Simulation summary

Q: What does r2SCAN+D3(BJ) give for a sheet of TaSnSe4 (C2/m) (1 layer) (remark: doubtful)?
A: The work function is 5.33 eV.

Task: estimate the r2SCAN+SOC result for a (100) slab of Ba2 P1 Sb2 Sc2 (I4/mmm, No. 139) (slab thickness = 7.4 Å).
Answer: work function 2.89 eV

Q: What does DFT-PBEsol give for a (001) slab of ordered Hf0.5Ti0.5N (I4_1/amd, No. 141) (slab thickness = 4.4 Å)?
A: The work function is 2.66 eV.

Task: estimate the DFT-PBEsol result for a (11-20) surface slab of N1 Sc2 Sn1 (ca. 10 Å thick, in the ordered crystal's own setting, outermost Sc sites occupied by Y).
Answer: work function 2.83 eV

Task: estimate the DFT-HSE06 result for a (100) slab of α-tungsten monoboride (I4_1/amd, No. 141) (slab thickness = 7.8 Å).
Answer: work function 4.66 eV

Task: estimate the OFR2 result for a (11-20) slab of Pd2 Pt3 Zn4 (P-3m1, No. 164) (slab thickness = 4.3 Å).
Answer: work function 4.84 eV

Task: estimate the r2SCAN+SOC result for a (100) slab of Ge3 La1 Ru1 (I4mm, No. 107) (slab thickness = 6.6 Å).
Answer: work function 4.01 eV

Task: estimate the DFT-r2SCAN result for a (110) surface slab of gallium nitride (GaN) (thickness t ≈ 8 Å).
Answer: work function 4.79 eV

Task: estimate the DFT-r2SCAN result for a (101) slab of As3 Ba2 La4 N2 (I4/mmm, No. 139) (slab thickness = 14.3 Å).
Answer: work function 1.65 eV

Task: estimate the BEEF-vdW result for a (001) slab of Al1 In6 Mg5 (Immm, No. 71) (slab thickness = 20.4 Å).
Answer: work function 4.05 eV

Q: What does r2SCAN+rVV10 give for a (010) slab of Cu5 Ni1 (Amm2, No. 38) (slab thickness = 6.3 Å)?
A: The work function is 4.51 eV.

Task: estimate the DFT-HSE06 result for the (10-10) surface of CoPt2Ni (R-3m) (7.7 Å film).
Answer: work function 4.79 eV

Task: estimate the r2SCAN+D3(BJ) result for a (110) slab of Ge1 O1 Zr3 (Cmcm, No. 63) (slab thickness = 13.4 Å).
Answer: work function 3.63 eV

Q: What does DFT-PBEsol give for a (110) slab of Ag2 Sc1 Y3 (P4/mmm, No. 123) (slab thickness = 5.0 Å)?
A: The work function is 3.08 eV.

Q: What does vdW-DF-cx give for a (100) slab of Ge1 Ni3 Se4 (I-42m, No. 121) (slab thickness = 10.7 Å)?
A: The work function is 4.81 eV.

Task: estimate the DFT-HSE06 result for a (100) slab of Mo1 Pd7 (I4/mmm, No. 139) (slab thickness = 5.8 Å).
Answer: work function 4.85 eV

Q: What does HSE12 give for a (11-20) slab of Ca2 Ga2 Sr1 Zn2 (R-3m, No. 166) (slab thickness = 9.0 Å)?
A: The work function is 3.33 eV.

Task: estimate the DFT-PBEsol result for a (110) surface slab of Cu2 Pd1 Pt1 (thickness ~8 Å, Ag replacing the outermost Cu atoms).
Answer: work function 5.00 eV

Q: What does DFT-PBEsol give for the (010) surface of Sr3InAlSi2 (Imm2) (9.5 Å film)?
A: The work function is 3.15 eV.

Q: What does PBEsol+SOC give for a (010) slab of Co5 V1 (Cmmm, No. 65) (slab thickness = 10.5 Å) (remark: doubtful)?
A: The work function is 4.62 eV.

Task: estimate the DFT-r2SCAN result for the (001) surface of CaNi4Si6 (I-42m) (12.6 Å film).
Answer: work function 4.29 eV

Task: estimate the HISS result for a (001) slab of Mo5 Nb1 W6 (Immm, No. 71) (slab thickness = 20.1 Å).
Answer: work function 4.81 eV

Q: What does DFT (LDA) give for a (001) slab of Al1 Co2 Cu2 (I4/mmm, No. 139) (slab thickness = 14.2 Å)?
A: The work function is 4.89 eV.

Task: estimate the DFT-HSE06 result for the (11-20) surface of BaCaIrGa (R3m) (4.3 Å film).
Answer: work function 2.49 eV

Task: estimate the DFT-HSE06 result for a (010) slab of Co1 Hf2 Sn1 (P2_1/m, No. 11) (slab thickness = 5.4 Å).
Answer: work function 4.10 eV

Q: What does r2SCAN+SOC give for a (100) slab of Ir1 Rh3 (I4/mmm, No. 139) (slab thickness = 3.8 Å)?
A: The work function is 5.08 eV.

Task: estimate the DFT-r2SCAN result for the (110) surface of HfAuAg (P4/mmm) (9.9 Å film).
Answer: work function 4.50 eV

Task: estimate the rev-vdW-DF2 result for a (11-20) slab of Al1 Au1 Ti1 (P-6m2, No. 187) (slab thickness = 4.3 Å).
Answer: work function 4.80 eV

Task: estimate the DFT-r2SCAN result for a (0001) film of Ti4Al3 (about 11 Å thick, with Si for the outermost Al) (remark: doubtful: the cells may be in different spin or electronic states, so their differences needn't come from the stated change).
Answer: work function 4.18 eV

Task: estimate the HSE12s result for a (001) surface slab of Ag8 Y3 (slab thickness ca. 11 Å, Miller indices {210} in the underlying cubic lattice, Au substitution at the outermost Ag positions).
Answer: work function 4.05 eV

Task: estimate the BEEF-vdW result for a (10-11) surface slab of Co6 V7 (thickness ~8 Å, Ni replacing the outermost Co atoms) (remark: doubtful: the cells may differ in a second way, such as a distortion that only some of them made, so their differences needn't come from the stated change).
Answer: work function 4.39 eV

Task: estimate the LDA+SOC result for a (010) slab of Cu3 Hf1 Zr1 (Cmcm, No. 63) (slab thickness = 12.6 Å).
Answer: work function 3.64 eV